Calculated properties

Within DD-r2SCAN, Hf on Si's site next to interstitial Na in alpha-quartz SiO2 in P3221 (net spin 1 μB at charge 0 and 0 μB at charge -1) (remark: one charge is never the lowest (negative U); one vibration describes it poorly; such values missed their lab check) is found to have a dimensionless Huang–Rhys coupling constant S for the defect relaxing in charge state 0 from its charge -1 geometry of 87, an effective vibrational quantum ħΩ at charge 0 along the generalized coordinate Q between charge states 0 and -1 of 38 meV, a dimensionless Huang–Rhys coupling constant S for the defect relaxing in charge state -1 from its charge 0 geometry of 80, an effective vibrational quantum ħΩ at charge -1 along the generalized coordinate Q between charge states 0 and -1 of 33 meV and an emission bandwidth at 0 K for hole capture by a center of charge -1 of 0.52 eV.